First-principles data

beta-Si3N4 (P63/m), B on Si's site, charge 0, spin 1/2, about Cs symmetry, nucleus: N with 1 B at 1.74 Å and 2 Si at 1.81 Å, with the most spin | r2SCAN on HSE06 geometries (remark: in a test radical the isotropic part was over 25% off the all-electron value) | ¹⁴N Fermi contact hyperfine constant 49.1 MHz | ¹⁴N anisotropic hyperfine constant b (A∥ = a + 2b) 34.2 MHz
delta-YH2 (Fm-3m), r2SCAN structure | HSE06 + Boltzmann transport with a constant mean free path (remark: not checked against measurements) | orbital MR (B ⊥ I, Bλ = 100 T nm, three-axis average) 0.063 % | orbital MR (B ⊥ I, Bλ = 1000 T nm, three-axis average) 5.4 % | orbital contribution to the longitudinal magnetoresistance at Bλ = 100 T nm, averaged over x, y and z 0.056 % | orbital contribution to the longitudinal magnetoresistance at Bλ = 1000 T nm, averaged over x, y and z 4.6 %
a-Al2O3 with a surface OH coverage of 7.2 per nm², reaction OH* + pyrrole → NC4H4* + H2O, simulation cell cross-section 1.11 nm² | r2SCAN+rVV10 (remark: not checked against measurements; one patch of a glass that a learned potential made; other bonds change too; the slab has a lower form) | E(adsorbed products) − E(separated reactants) -0.09 eV | net reaction energy with reactants and products at infinite separation 1.02 eV | desorption energy E_des of the gas-phase product 1.11 eV
adsorbate-free Co(0001) surface, ordered monolayer of the carboxylic acid C7H6O2 (R-COOH → RCOO* + ½ H2, R = phenyl), 4.76 × 10¹⁴ molecules/cm², 2 per cell | rev-vdW-DF2 (remark: not checked against measurements) | ΔE_rxn per molecule (vs uncoated surface + gas, negative if favourable) -1.45 eV | grafting energy per unit area from the vapour onto the ungrafted surface (negative = favourable) -6.9 eV/nm² | bare-substrate work function 5.23 eV
low-cristobalite SiO2 (101) facet terminated by single silanols at 4.9/nm², C atom (in a molecule with no bond to the surface; bonded to 2 H, O and C) of intact adsorbed EtOH, θ = 0.61 nm⁻² | PBEsol ΔSCF on r2SCAN+rVV10 geometries (remark: not checked against measurements) | core-level C 1s binding-energy shift (relative to C bonded to 2 H, O and C in gaseous EtOH) 0.22 eV
diamond cubic Si, oxygen–zinc complex (O(i)–Zn(Si)), 0 charge state, C_2v configuration | HSE06 at r2SCAN's lattice | mean O–Si distance over 2 neighbors of the defect O atom in a 64-site cell with one k-point 1.722 Å
(110)Si/SiO2 structure, Si atom (bonded to 1 O at 1.67 Å and 3 Si at 2.32 to 2.35 Å; 4.1 Å from the defect's centre; 1.0 Å into the Si from the interface) at a Si vacancy (charge 0; 1.0 Å into the Si from the interface) in a stack | HSE06 ΔSCF (remark: atoms' shifts narrowly missed their lab check; one small model of the interface; atoms move off their sites; the frozen core made Si's shifts 12% too large in test molecules; not converged with the cell's size) | Si 2p binding energy minus its mean over interior atoms of the silicon without the defect 0.65 eV
parallel bilayer of trigonal prismatic MoS2 with metal over metal and anion over anion, compressive normal stress of 1 GPa across the layers, letters run bottom to top, capital letters denote anions | LDA (remark: not checked against measurements) | GSFE (enthalpy) w.r.t. AbA BcB stacking 107.95 meV per unit cell | interlayer spacing d (between the facing atomic planes) 3.488 Å
a free-standing (112) film of 6 cation layers cut from anatase (I41/amd) TiO2, with 1 × (O replaced by NH) on each face per 29 Å² cell | r2SCAN+rVV10 (remark: the same calculation in HSE06 missed its lab check; sensitive to the arrangement of H; the k-mesh can miss a band edge) | ionization energy (IE) from the bulk VBM to the mean vacuum level of the two faces 7.19 eV
low-density amorphous InGaZnO4 (5.24 g/cm³), Ga atom (bonded to 4 O; 3.57 Å from the defect) at interstitial H (charge -1; as a hydroxyl; nearest metals Ga at 2.4 Å, Zn at 2.5 Å, Ga at 3.1 Å, Ga at 3.6 Å and Zn at 3.6 Å) | r²SCAN (remark: such values missed their lab check; a learned potential made the glass; it may ionize in a larger cell; metals trap two of the electrons, and in HSE06 such forms are almost never as stable as charge +1; includes a lasting rearrangement of the glass) | ⁷¹Ga C_Q 19.0 MHz | EFG tensor asymmetry 0.65
baddeleyite-type HfO2, vacancy–titanium complex (V(O)–Ti(Hf)), charge 0, spin 1, on the O site with 3 Hf at a mean 2.08 Å, about C1 symmetry, nucleus: Ti with 6 O at 2.04 to 2.26 Å, part of the defect and with the most spin | PBEsol on HSE06 geometries | Voronoi spin population of the atom 1.208 electrons
bare W(110), reaction WCl4* → WCl3* + Cl* (further dissociation; following WCl5 → WCl4* + Cl*; the grafted W is bonded to four W of the surface), 1.13 nm² cell | r2SCAN+rVV10 (remark: other bonds change too) | ZPE contribution to the reaction energy ΔE 0.01 eV
rutile TiO2, (001) film strained to take up 50% of its lattice mismatch with SnO2, single-domain I-4 phase, ideal rutile frame with a ≤ b, at 0 K and constant strain | GGA-PBEsol (remark: the same calculation in r2SCAN+rVV10 missed its lab check; the field probably drives it into or near another form; undoped rutile TiO2 comes out much too soft) | large-signal out-of-plane permittivity over ±1 MV/cm 520 | field-induced polarization perpendicular to the film at 1 MV/cm 46.24 μC cm⁻² | out-of-plane Wst at 1 MV/cm 23.31 J/cm³
Se-substituted β-Ga2O3 (C2/m, Se on O sites, Se/(Se+O) = 2.78 at.%, 1.6×10²¹ cm⁻³), periodic array of neutral dopants, site beside 3 Ga (1 of them tetrahedral), at the undoped r2SCAN lattice, no spin-orbit coupling | TASK on r2SCAN geometries (remark: not checked against measurements) | theoretical mean energy of the lowest impurity band in the gap (above the valence band edge) 0.40 eV | theoretical bottom of the lowest impurity band in the gap (above the valence band edge) 0.16 eV | theoretical top of the lowest impurity band in the gap (above the valence band edge) 0.69 eV | filling of the lowest impurity band in the gap 100 % | share on Se of the lowest impurity band in the gap 27 % | share on Se's neighbors of the lowest impurity band in the gap 10 %
bixbyite In2O3 (Ia-3, #206), rhenium substituting for indium (Re(In)), most stable geometry for each charge state | DD-r2SCAN (remark: not checked against measurements) | relaxation volume ΔV_rel of the +2 charge state, Fermi energy at the valence band edge -3.0 Å3 | relaxation volume of the defect with charge +2, electron chemical potential at the CBM 8.4 Å3
Er-doped layered hexagonal GaN (25% of cation sites, layers held flat), 0 GPa, Ga36Er12N48 quasirandom supercell, single configuration | r2SCAN+rVV10 (remark: not checked against measurements) | relative energy with respect to the wurtzite phase 309.4 meV per formula unit